Simulation summary

Compound & Case & Method & Remark & Result \\
\hline
water-induced Ta–O bond scission in aqueous TaO(OH)2-OTaO(OH)2 (a molecular model of Ta2O5) & microsolvated by 6 additional waters, hydrolysis in pure water & ωB97M-V/C-PCM//B3LYP-D4 & this method missed its lab check; includes the metal's uptake of water; the metal may hold too few waters; forms with a further bridge, which can be much lower, were left out & ΔG(separated reactants → reactant complex) at 25 °C -175.4 kJ mol⁻¹; relative Gibbs free energy of the Ta–O cleavage TS at 25 °C (separated reactants = 0) -88.5 kJ mol⁻¹; Gibbs energy ΔG of the post-reactive complex relative to the reactants at infinite separation (25 °C) -122.4 kJ mol⁻¹ \\
hydrolytic cleavage of the silicon–germanium bond of the SiGe model compound SiH(GeH3)(OH)-GeH3 facilitated by aqueous H3PO4 & 1 M etchant, +3 explicit H2O, direct reaction, no adduct formed & PBE0-D3(BJ)/SMD//B3LYP-D4 & this method missed its lab check & ΔG(separated reactants → reactant complex) at 25 °C 9.9 kJ mol⁻¹; free energy of activation for the first step (Si–O bond formation with Si–Ge bond scission and H transfer) measured from the separated reactants at 25 °C 92.5 kJ mol⁻¹; relative free energy of the post-cleavage intermediate carrying a new group on its center (25 °C, sum of isolated reactants set to zero) 78.2 kJ mol⁻¹; Gibbs energy ΔG at 25 °C of transition state 2 (2 hydrogen transfers) referenced to infinitely separated reactants 73.5 kJ mol⁻¹; Gibbs energy ΔG of the post-reactive complex relative to the reactants at infinite separation (25 °C) -44.1 kJ mol⁻¹ \\
H2O2-induced oxidation in water of the Ge–Si linkage in a Ge(SiH3)(OH)F–SiH3 cluster representing SiGe & microsolvated by 3 additional H2O, c(etchant) = 1 mol/L, oxidation in multiple steps & ωB97M-V/SMD//B3LYP-D4 & this method missed its lab check & ΔG(separated reactants → reactant complex) at 25 °C 19.9 kJ mol⁻¹; relative Gibbs free energy of Int1 (bond unbroken, 25 °C, separated reactants = 0) 64.6 kJ mol⁻¹; free-energy change at 25 °C from the separated reactants to the second intermediate (in which the bond is broken and the site left vacant) 20.6 kJ mol⁻¹; Gibbs energy of the third transition state relative to the separated reactants (Ge-O forms, O-O breaks and 3 H transfers, 25 °C) 66.4 kJ/mol; Gibbs energy ΔG of the post-reactive complex relative to the reactants at infinite separation (25 °C) -434.7 kJ mol⁻¹ \\
Si–C bond-breaking reaction in NH3-assisted aqueous hydrolysis of a low-k organosilicate, modeled by the Si(OSiH3)(OH)2-CH3 cluster & 3 additional explicit water molecules, 1 M etchant, associative mechanism & ωB97M-V/C-PCM//B3LYP-D4 & this method missed its lab check & ΔG(separated reactants → reactant complex) at 25 °C 27.0 kJ mol⁻¹; activation free energy ΔG‡ from the isolated reactants to TS1 at 25 °C (H transfer with formation of the Si-O bond) 67.1 kJ mol⁻¹; Gibbs free energy change for forming the intermediate adduct from the separated reactants at 25 °C 66.3 kJ mol⁻¹; Gibbs free energy change ΔG on going from the separated reactants to the second TS (Si–C scission and hydrogen transfer) at 25 °C 156.5 kJ mol⁻¹; Gibbs energy ΔG of the post-reactive complex relative to the reactants at infinite separation (25 °C) -65.8 kJ mol⁻¹ \\